According to r2SCAN, the recoil ejection of Br from the surface of initially bare Ge(100), with buckled dimers (p(2×2)), then modified (added HBr: 1.6 per nm²) (kick along the outward normal to the Br atom, which has 1 Br-Ge bond to the surface and is outermost, 1.28 nm² cell at 0 K) has a bond length d_Br–Ge to the substrate before the impulse of 2.34 Å and a Bader charge on the kicked Br atom before the kick of -0.46 e.